HSE06 gives near-interface oxygen vacancy in a-SiO2/a-InGaZnO4, structural model 2 (1.3 Å into the amorphous InGaZnO4 from interface 2, total charge 0, reaction: the O vacancy + H2 → 2 H on its cations) (remark: one path at one site in one model; an end point may not be fully relaxed; more than one step, with one saddle converged; not checked against measurements) a transition-state energy relative to the isolated neutral site and gas-phase H2 of 1.77 eV.

HSE06 gives missing O atom near the interface of amorphous HfO2 with amorphous InGaZn4O7 (2.7 Å into the amorphous InGaZn4O7 from interface 1, total charge 0, reaction: the O vacancy + H2 → 2 H on its cations) (remark: one path at one site in one model; may include a change elsewhere in the stack; not checked against measurements) a transition-state energy relative to the isolated neutral site and gas-phase H2 of 2.06 eV and an EFS relative to neutral site + H2(g) of 0.68 eV.